Simulation summary

| Compound | Space group | Functional | Remark | E<sub>form</sub> [eV/atom] | observed |
|---|---|---|---|---|---|
| cubic Hf<sub>3</sub>Pd | Pm-3n | LDA | - | -0.31 | - |
| cubic Au<sub>2</sub>Sn | Fm-3m | RPA@r2SCAN | - | 0.07 | - |
| hexagonal Ta<sub>4</sub>InSnC<sub>2</sub> | P-6m2 | r²SCAN | - | -0.44 | - |
| delta-U<sub>2</sub>Ti | - | PBEsol | - | -0.10 | - |
| tetragonal Pt<sub>2</sub>Pd<sub>3</sub> | I4/mmm | MACE-MPA-0 (machine-learned potential) | - | -0.03 | - |
| gamma-Ti<sub>3</sub>O<sub>5</sub> | - | WC | - | -3.16 | Ti3O5 (monoclinic, C2/m): formation enthalpy = -2459.1 kJ/mol, or -3.1859 eV/atom (298 K) |
| La3RhS2 | I4/mmm | PBEsol | - | -1.64 | - |
| tetragonal VCr<sub>7</sub> | P4/mmm | HSE06 | doubtful: a missing or small moment may come from starting with too little spin, or none | 0.86 | - |